Calculated properties

compound  space group  system  functional  remark  F–B bond-stretching force constant (3 nearest B neighbours) [eV/Å²]  F–B stretching force constant for the 4th nearest B atom [eV/Å²]
BN  F-43m  F on N's site, charge +1, 1 unpaired electron  r²SCAN  rough, as an atom is too loosely held to be harmonic  -5.1  1.7